Within r²SCAN, HfNi4S4 (I-42m) is found to have a bulk modulus of 110 GPa.